AlEt3 adsorbed on Si(111), with one Cl on each top Si atom (coverage 0.87 per nm², intact) was studied in ωB97M-V//r²SCAN+rVV10 (remark: not checked against measurements; counts from the monomer, though the vapour can be largely dimers), where its ΔE_ads (negative means binding) equals -0.60 eV.
AlH(CH3)2 on the Al-terminated RuAl(100) surface with a precoverage of 3.1 Cp per nm² (1.61 nm² cell) was studied in r²SCAN+rVV10//rev-vdW-DF2 (remark: the same calculation in rev-vdW-DF2 missed its lab check on clean surfaces; an adsorbed state may be short-lived), where its binding energy to the surface (negative if bound) equals -1.14 eV.
Within rev-vdW-DF2//r²SCAN+rVV10, HfCp(NMe2)3 adsorbed on amorphous HfO2 with 6.7 F per nm² (coverage 0.84 per nm², intact) (remark: not checked against measurements; one small patch, and a learned potential made the glass; the surface is metastable, as it has a lower form) is found to have a ΔE_ads (negative means binding) of -1.77 eV.
Co(iPr-dad)2 adsorbed on Co/Si-terminated CoSi(100) precovered with 0.6 iPr-dad per nm² (1.56 nm² cell, iPr-dad: 1,4-diisopropyl-1,4-diazabutadiene) was studied in rev-vdW-DF2 (remark: this method missed its lab check on clean surfaces), where its binding energy to the surface (negative if bound) equals -1.78 eV and its shift in adsorption energy vs. the clean surface (positive if weaker) equals 0.38 eV.
Within r²SCAN+rVV10//rev-vdW-DF2, AlH2(acac) adsorbed on Al/Cu-terminated θ-CuAl2(101) (acac: acetylacetonate) (remark: the same calculation in rev-vdW-DF2 missed its lab check) is found to have a binding energy to the surface (negative if bound) of -1.86 eV and a ΔE_form (ref. Al(s), CH4(g), H2O(g), H2(g)) of 3.06 eV.
SiF4 adsorbed on Si-terminated MnP-type RhSi(011) (axes b < a < c) precovered with 15.2 Si per nm² (1.58 nm² cell) was studied in optB88-vdW//rev-vdW-DF2 (remark: the same calculation in rev-vdW-DF2 missed its lab check on clean surfaces), where its binding energy to the surface (negative if bound) equals -0.33 eV and its shift in adsorption energy vs. the clean surface (positive if weaker) equals -0.02 eV.
WF6 on Cl-functionalized α-cristobalite SiO2(101) (4.9 Cl per nm²) (coverage 0.61 per nm², intact) was studied in ωB97M-V//r²SCAN+rVV10 (remark: not checked against measurements), where its ΔE_ads (negative means binding) equals -0.30 eV.
AlF2I adspecies on the Al termination of NiAl(100) was studied in optB88-vdW//rev-vdW-DF2 (remark: the same calculation in rev-vdW-DF2 missed its lab check), where its binding energy to the surface (negative if bound) equals -2.97 eV and its ΔE_form (ref. Al(s), HF(g), HI(g), H2(g)) equals -6.66 eV.
Within optB88-vdW//rev-vdW-DF2, CH3CH(CH3)NCHCHNC(CH2)CH3(ads) on the mixed Ni–Si termination of NiSi(010) (unit cell edges b < a < c) (remark: the same calculation in rev-vdW-DF2 missed its lab check) is found to have a binding energy to the surface (negative if bound) of -4.16 eV and an energy of formation from CH4(g), NH3(g) and H2(g) of 5.33 eV.
Within optB88-vdW//rev-vdW-DF2, Si2H6(ads) on Si-terminated t-WSi2(112) (O precoverage = 12.9 nm⁻²) (1.24 nm² cell) (remark: the same calculation in rev-vdW-DF2 missed its lab check on clean surfaces; the surface itself rearranges; may include a further rebuilding of the surface) is found to have a binding energy to the surface (negative if bound) of -0.74 eV.
atomic iodine adsorbed on iridium (111) with fluorine preadsorbed at 13.6 atoms/nm² (1.03 nm² cell) was studied in optB88-vdW//rev-vdW-DF2 (remark: the same calculation in rev-vdW-DF2 missed its lab check on clean surfaces), where its binding energy to the surface (negative if bound) equals -2.77 eV and its shift in adsorption energy vs. the clean surface (positive if weaker) equals 0.25 eV.
ZnEt₂ on the pristine InAs(110) surface (coverage 0.64 per nm², intact) was studied in r²SCAN+rVV10 (remark: this method missed its lab check), where its ΔE_ads (negative means binding) equals -1.01 eV.
Within RPBE//rev-vdW-DF2, N2H4 adsorbed at Ru(0001) with 1.9 nm⁻² of pre-adsorbed chd (1.59 nm² cell, chd: 1,3-cyclohexadiene) (remark: the same calculation in rev-vdW-DF2 missed its lab check on clean surfaces) is found to have a binding energy to the surface (negative if bound) of -0.21 eV.
Zn(C2H5)F adsorbed on Pt(111) was studied in rev-vdW-DF2 (remark: this method missed its lab check), where its binding energy to the surface (negative if bound) equals -1.15 eV and its ΔE_form (ref. Zn(s), CH4(g), HF(g), H2(g)) equals 0.61 eV.
Si2H6 adsorbed on Si-terminated IrSi(011) (axes b < a < c) precovered with 4.4 PF3 per nm² (1.57 nm² cell) was studied in RPBE//rev-vdW-DF2 (remark: the same calculation in rev-vdW-DF2 missed its lab check on clean surfaces), where its binding energy to the surface (negative if bound) equals 0.17 eV.
Within r²SCAN+rVV10//rev-vdW-DF2, Mo(C6H6)(CO)3 adsorbed on Mo(110) precovered with 9.1 NH per nm² (1.75 nm² cell) (remark: the same calculation in rev-vdW-DF2 missed its lab check on clean surfaces; the layer rearranges into a lower form than its reference) is found to have a binding energy to the surface (negative if bound) of -4.30 eV.
Within rev-vdW-DF2, TaI5* on TaSi2(10-12) (Si-terminated) with 6.5 I per nm² pre-adsorbed (1.53 nm² cell) (remark: this method missed its lab check on clean surfaces; the surface itself rearranges; an adsorbed state may be short-lived; it may split as it lands; the search may have missed a lower arrangement of the layer) is found to have a binding energy to the surface (negative if bound) of -0.71 eV.
Within rev-vdW-DF2//r²SCAN+rVV10, O2 on Ge(110) terminated by one H atom per surface Ge atom (coverage 0.74 per nm², intact) (remark: not checked against measurements; at best metastable, as a reacted form is lower in r2SCAN+rVV10) is found to have a ΔE_ads (negative means binding) of -0.09 eV.
NiCl2 adspecies on the Al termination of Ni2Al3(10-11) was studied in RPBE//rev-vdW-DF2 (remark: the same calculation in rev-vdW-DF2 missed its lab check), where its binding energy to the surface (negative if bound) equals -4.56 eV and its E_form (ref. Ni(s), HCl(g), H2(g)) equals -3.60 eV.
Within r²SCAN+rVV10, acetylacetone (enol) adsorbed on amorphous Ta2O5 with 4.7 OH per nm² (coverage 0.79 per nm², intact) (remark: not checked against measurements; one small patch, and a learned potential made the glass; the surface is metastable, as it has a lower form) is found to have a ΔE_ads (negative means binding) of -1.36 eV.
Within r²SCAN+rVV10, C2H6/GaN(0001) with NH2 and NH3 on the top-layer Ga atoms in a 3:1 ratio (coverage 0.95 per nm², intact) (remark: not checked against measurements; the slab has an unscreened polarization field) is found to have a ΔE_ads (negative means binding) of -0.21 eV.
OH on a fluorinated monoclinic ZrO2(001) slab with 7.5 F in bridging sites per nm² (coverage 0.93 per nm², intact) was studied in rev-vdW-DF2//r²SCAN+rVV10 (remark: not checked against measurements), where its ΔE_ads (negative means binding) equals -1.37 eV.
Within RPBE//rev-vdW-DF2, AlH(CH3)2 adsorbed on the Al/Ir-terminated (110) surface of IrAl precovered with Al at 3.9 nm⁻² (1.02 nm² cell) (remark: the same calculation in rev-vdW-DF2 missed its lab check on clean surfaces; it may split as it lands) is found to have a binding energy to the surface (negative if bound) of -1.47 eV.
Within optB88-vdW//rev-vdW-DF2, MoI4* on Mo3Si(110) (Si-terminated) with 7.4 Cl per nm² pre-adsorbed (1.35 nm² cell) (remark: the same calculation in rev-vdW-DF2 missed its lab check on clean surfaces; the layer rearranges into a higher form than its reference, and a lower one may exist) is found to have a binding energy to the surface (negative if bound) of -1.23 eV.